amorphous InGaZnO₄ with a low mass density of 4.75 g cm⁻³, O vacancy holding one H (charge 0; as H on metal; the missing O was bonded to 2 In and 1 Zn; nearest metals In at 1.6 Å, Zn at 2.4 Å, In at 2.4 Å, Ga at 3.0 Å and In at 3.7 Å) / HSE06 (remark: not checked against measurements; a learned potential made the glass; it may ionize in a larger cell) / E(q) − [E(q+1) + E(q−1)]/2 (positive means charge state q is never stable) 0.68 eV
amorphous In-Ga-Zn oxide (In:Ga:Zn = 10:1:1), O vacancy (charge +1; the missing O was bonded to 3 In; nearest metals In at 1.7 Å, In at 2.1 Å, In at 2.7 Å, In at 3.0 Å and In at 3.5 Å) / HSE06 (remark: not checked against measurements; a learned potential made the glass; the structure isn't a minimum in HSE06) / E(q) − [E(q+1) + E(q−1)]/2 (positive means charge state q is never stable) 1.37 eV
amorphous Ga-Zn oxide (Ga:Zn = 1:2), O vacancy (charge +1; the missing O was bonded to 1 Ga and 2 Zn; nearest metals Ga at 1.6 Å, Zn at 1.9 Å, Zn at 2.1 Å, Ga at 2.9 Å and Zn at 3.4 Å) / HSE06 (remark: not checked against measurements; a learned potential made the glass) / E(q) − [E(q+1) + E(q−1)]/2 (positive means charge state q is never stable) 0.85 eV